DFT results

(11-20) rhombohedral SrCaNCl surface (space group R3m, rhombohedral), d<sub>slab</sub> = 11.2 Å; HSE06; calculated band-gap energy 1.86 eV
ErPd2In (space group Fm-3m), (110) surface, 4.7 Å film; PBEsol; calculated band-gap energy 0.00 eV
trigonal In<sub>2</sub>Ga<sub>2</sub>N<sub>3</sub>As (space group P3m1, trigonal); r2SCAN; calculated band-gap energy 0.00 eV
Nb2GaC (space group R-3m), (11-20) surface, 9.4 Å film; r2SCAN+D3(BJ)-ATM; calculated band-gap energy 0.00 eV